Simulation summary

Compound  Space group  Case  Functional  Remark  Result
Hf3Zr3PdSb2  P-62m  +1.5% biaxial strain in the (0001) plane  DFT-HSE06  -  theoretical Eg 0.00 eV
CuMg7O8  P4/mmm, tetragonal  -  r2SCAN+rVV10  -  formation enthalpy -2.73 eV per atom
Sn3S2Se4  P3m1  -  rev-vdW-DF2  -  V/N 25.2 Å^3/atom
Ca2Nb2O7  C2/m, monoclinic  -2% isotropic strain within the (001) plane  MACE-MPA-0 (machine-learned potential)  -  strain energy per atom 4.061 meV atom⁻¹; mean in-plane stress (negative in compression) -1.988 GPa
MoNiV2  P4/mmm, tetragonal  -  v2-sregTM  -  near-Fermi-level density of states (DOS, window half-width ≈ 0.2 eV) 1.278 states/eV per atom; Fermi-surface average of vF 2.352 10⁵ m/s
Cd4Hg3S6Se  R3m, rhombohedral  -  PET-OMat-S (machine-learned potential)  -  V/N 27.0 Å^3/atom
InIr2Ta  P4/mmm, tetragonal  fixed TaCo2In cell  DFT-PBEsol  -  average nearest-neighbor distance 2.645 angstrom; mean distance between the iridium site and the 9 closest atoms 2.686 angstrom
Al2C4Ti3W3  P3m1, trigonal  +1.6% axial strain in the [0001] direction  MACE-MPA-0 (machine-learned potential)  -  V/N 12.3 Å^3/atom
BaCaCdP2  Cmc21, orthorhombic  fixed BaCaZnP2 cell  DFT-r2SCAN  -  average nearest-neighbor distance 2.741 angstrom; mean distance between the cadmium site and the 4 closest atoms 2.622 angstrom
C3GeSi3Sn  P3m1, trigonal  -2% axial strain in the [0001] direction  DFT-r2SCAN  -  V/N 13.9 Å^3/atom
CrIr2Ni9  P4/mmm  -  DFT-PBEsol  -  shear sound speed (polycrystalline) 3.108 km/s; Debye temperature derived from elastic moduli 463.0 K
CaGa4O7  C2/c, monoclinic  +3% [100]/[010] shear strain  DFT-r2SCAN  -  average nearest-neighbor distance 1.872 angstrom; shortest O nearest-neighbour distance 1.807 angstrom; maximum distance from O to its first-shell neighbors 1.891 angstrom
Nb5TaTi2  P42/mmc, tetragonal  fixed Ti2TaMo5 cell  N12  -  near-Fermi-level density of states (DOS, window half-width ≈ 0.4 eV) 1.424 states/eV per atom
CV2  P-3m1, trigonal  biaxially strained by +2% in the (11-20) plane, cell otherwise fixed  DFT-r2SCAN  doubtful: the average over energy may be far from the value at the Fermi level itself, and can even change the other way  near-Fermi-level density of states (DOS, window half-width ≈ 0.2 eV) 0.421 states/eV per atom
CuFPbSe  P4/nmm, tetragonal  -  GW (G0W0 from HSE06)  -  theoretical smallest valence-to-conduction band gap at the same k-point 1.712 eV
C4VW2Zr  C2/m, monoclinic  -  DFT-PBEsol  doubtful: the cells may differ in a second way, such as a distortion that only some of them made, so their differences needn't come from the stated change  formation enthalpy -0.31 eV per atom
AlGaSSe2  P1, triclinic  -  PET-OMat-S (machine-learned potential)  -  formation enthalpy -0.75 eV per atom
In5Pt2Zr  I4/mmm, tetragonal  -  PET-OMat-S (machine-learned potential)  -  second-order elastic constant C44 34.02 GPa; VRH Poisson's ratio 0.349; longitudinal acoustic velocity (polycrystalline average) 3.405 km/s; shear sound speed (polycrystalline) 1.641 km/s; Debye temperature derived from elastic moduli 200.1 K
LaO6V2  C2/m, monoclinic  +1.5% isotropic strain within the (010) plane  DFT-PBEsol  -  V/N 15.5 Å^3/atom
C6H2F2N2O  P212121  -  r2SCAN+D3(BJ)  -  calculated density 1.759 g cm⁻³; average nearest-neighbor distance 1.253 angstrom; cell parameter along the b axis 6.911 angstrom
PdNb2Se6  -  sheet  DFT (LDA)  -  theoretical Eg 0.00 eV
CSr3  Cmme, orthorhombic  at p = 2 GPa  DFT-HSE06  -  near-Fermi-level density of states (DOS, window half-width ≈ 0.2 eV) 0.695 states/eV per atom
CuNi  P3m1, trigonal  at p = 2 GPa  WC  -  net magnetic moment μ 0.20 μB/atom
Mg6SeTe5  C2/m, monoclinic  uniaxial strain ∥ [010]: -3.6%, transverse dimensions constant  DFT-HSE06  -  electron effective mass m* 0.23 m₀